## interstitial F atom beneath the Ti(0001) surface, most stable subsurface site within 2.15 Å of the surface, 1.9 F per nm²
rev-vdW-DF2 results
remark: magnetic, but relaxed without spin
F vibrational frequency (lowest of three modes, frozen lattice): 301 cm⁻¹
wavenumber ν̃ of the second highest of three localised fluorine vibrations in a static lattice: 327 cm⁻¹
frozen-host frequency of the hardest of the three vibrational modes of the fluorine atom: 329 cm⁻¹